Calculated properties

tetragonal Fe2MnGa (space group P4/mmm); r²SCAN; volume 12.6 Å³ per atom
monoclinic C9H11N3O2 (space group Cc); r2SCAN+rVV10; B/G 2.19; longitudinal acoustic velocity 3.70 km s⁻¹; speed of sound (transverse waves) 1.97 km s⁻¹; mean acoustic wave velocity 2.20 km s⁻¹; Debye temperature 315 K; minimum lattice thermal conductivity 0.98 W m⁻¹ K⁻¹
orthorhombic BaCuAlP2 (space group Cmme); r2SCAN shifted to the HSE06 gap; refractive index n_a at 589 nm 3.20; index of refraction for b-polarized light (589 nm) 3.68; refractive index n_c at 589 nm 3.43
tetragonal CaMnOsP2 (space group I-4m2); r²SCAN; magnetic moment per atom 0.00 Bohr magnetons per atom
monoclinic Cu3MnSe2S2 (space group C2); HSE06; theoretical E_g 0.00 eV
rhombohedral PbSn2I6 (space group R-3m); r2SCAN+rVV10; DOS effective mass m_d* of the conduction band 0.53 m0; conduction-band effective DOS at 300 K 9.7e+18 cm^-3; CB1–CB2 separation 0.09 eV; effective hole mass 2.6 m0; density of states effective mass of holes 2.0 m0; N_v at 300 K 7.3e+19 cm^-3
monoclinic NaAgZrTe3 (space group P21/m); r2SCAN+rVV10; average atomic basin volume of sodium from Bader analysis 10.4 Å³; average atomic basin volume of silver from Bader analysis 20.8 Å³; average atomic basin volume of zirconium from Bader analysis 15.1 Å³; average atomic basin volume of tellurium from Bader analysis 40.5 Å³
orthorhombic ordered Hf0.5Zr0.5Al (space group Amm2); r²SCAN; L* value 74; colour parameter a* 2; yellowness (b*) 3; C* value in CIELAB color space 3